Task: estimate the r2SCAN meta-GGA result for perovskite lanthanum lutetium oxide.
Answer: magnetization M 0.00 μ_B/atom

Q: What does r2SCAN+rVV10 give for the (10-2) face of triclinic SmHgW2O8 (samarium mercury tungsten oxide) [No. 2]?
A: The surface formation energy is 0.59 J m-2.